Computed values

- gas-phase dissociative electron attachment e⁻ + WO2(OH)(OtBu) → WO2(OtBu) + OH⁻: ωB97M-V//ωB97X-D3(BJ) (remark: not checked against measurements) E$_{th}$ (thermochemical, 0 K) 3.35 eV
- the gas-phase dissociative electron attachment e⁻ + SnMe3(OMe) → SnMe3⁻ + OCH3: ωB97M-V//ωB97X-D3(BJ) (remark: not checked against measurements) E$_{th}$ (thermochemical, 0 K) 1.91 eV
- the gas-phase dissociative ionization e⁻ + AlMe2F → AlMeF + CH3⁺ + 2 e⁻: B2GP-PLYP-D3(BJ)//ωB97X-D3(BJ) (remark: not checked against measurements) E$_{th}$ (thermochemical, 0 K) 13.26 eV
- dissociative electron ionisation of isolated C$_{6}$F$_{12}$O (products: CF$_{3}$CFC(O)CF$_{2}$CF$_{3}$, CF$_{3}$⁺, 2 e⁻), parent molecule: perfluoro(2-methyl-3-pentanone): PBE0-D3(BJ)//ωB97X-D3(BJ) E$_{th}$ (thermochemical, 0 K) 12.14 eV